Computed values

| Formula | Symmetry | System | Method | Result |
|---|---|---|---|---|
| L10 VIr | P4/mmm | - | hybrid DFT (HSE06) | second-order elastic constant C<sub>13</sub> 213.4 GPa; second-order elastic constant C<sub>33</sub> 513.1 GPa; second-order elastic constant C<sub>44</sub> 153.6 GPa; VRH Poisson's ratio 0.314; aggregate compressional wave velocity V<sub>P</sub> 5.726 km s⁻¹; transverse sound velocity v<sub>t</sub> of the polycrystalline aggregate 2.981 km s⁻¹ |
| PbBi<sub>3</sub>Fe<sub>3</sub>TiO<sub>12</sub> | R3 | - | DFT (r2SCAN) | total magnetic moment per atom 0.75 μB/atom |
| spinel Li<sub>2</sub>MoO<sub>4</sub> | - | - | PET-OMAD-S (machine-learned potential) | G<sub>VRH</sub> 44.52 GPa; Hill-averaged Young's modulus 112.7 GPa; second-order elastic constant C<sub>11</sub> 119.5 GPa; second-order elastic constant C<sub>12</sub> 60.19 GPa; second-order elastic constant C<sub>44</sub> 58.49 GPa; VRH Poisson's ratio 0.265 |
| ordered Sn<sub>0.5</sub>Ge<sub>0.5</sub>Se<sub>0.25</sub>S<sub>0.25</sub>Te<sub>0.5</sub> | Pm | at 1 GPa | hybrid DFT (HSE06) | average volume per atom 26.4 Å³ per atom |